First-principles data

HSE06 gives a tantalum interstitial defect in cubic ordered Mg₀.₂₅Zn₀.₇₅Se (P4̄3m, cubic) (ordered alloy) (remark: this charge state isn't settled) a d_min(Ta–Se), q = +3 of 2.66 angstrom, a d_min(Ta–Se), q = +2 of 2.75 angstrom, a d_min(Ta–Zn), q = +1 of 2.53 angstrom and a d_min(Ta–Se), q = -1 of 2.57 angstrom.